Task: estimate the HSE06 result for a pair made of a Sc substitutional on Hf and a F substitutional on O (Sc_{Hf}–F_{O}) in ordered Hf0.5Zr0.5O2 (Pc) (polar orthorhombic phase, Hf and Zr in alternate (001) planes, charge +1, spin 1/2, on the O site with 2 Hf and 1 Zr at a mean 2.11 Å, about C1 symmetry, nucleus: O with 2 Zr at 2.16 to 2.27 Å and 1 Sc at 2.25 Å, with the most spin) (remark: a lower, rearranged state exists).
Answer: integrated p spin density inside the atomic PAW sphere 0.657 electrons

Q: What does RPBE//rev-vdW-DF2 give for the surface reaction SiH4(ads) → SiH3(ads) + H(ads) on Co/Si-terminated CoSi(100) with 13.7 Si adatoms per nm² (surface cell area 1.17 nm²) (remark: the reactant is unbound in this method, so this means little)?
A: The intrinsic activation energy of the surface step, from the adsorbed reactant is 0.89 eV.